DFT results

## As vacancy near the heterointerface of Al0.25Ga0.75As grown pseudomorphically on GaAs(001), 6.4 Å into the GaAs from interface 1, at a site bonded to 4 Ga
HSE06 results
remark: one site in one model; the defect moves or rebonds away from this site
total spin moment in charge state -2: 1 μ_B
shortest Ga···Ga separation across the vacancy, charge state -2: 2.47 Å
largest Hirshfeld-projected spin on any one atom, an Ga atom, charge state -2: 0.19 μ_B

## reaction Rh(acac)(cod)* → Rh(acac)* + cod* on Rh(111) precovered with 4.5 C2H5 per nm², 1.57 nm² cell, acac: acetylacetonate, cod: 1,5-cyclooctadiene
r²SCAN+rVV10//rev-vdW-DF2 results
remark: the same calculation in rev-vdW-DF2 missed its lab check on clean surfaces' barriers; the slab's lower magnetic state isn't used
barrier height from the adsorbed reactant to the transition state: 2.51 eV
apparent activation barrier, referenced to the gas-phase reactant: 1.49 eV